Computed values

FeNi3 (#139) by MACE-MPA-0 (machine-learned potential) → energy relative to the Pmmn structure -1.33 meV/atom
Ta2O5 (Cmmm) by DFT-PBE → energy relative to the Pmmn structure 0.41 meV/atom
ZrHfO4 (#14) by DFT-PBEsol → energy relative to the Pmmn structure 29.52 meV/atom
MgZnO2 (R-3m) by WC (remark: doubtful: it includes the strain energy of another functional's geometry) → energy relative to the Pmmn structure 4.09 meV/atom
CuTe (#225) by rev-vdW-DF2 (remark: doubtful) → energy relative to the Pmmn structure 59.92 meV/atom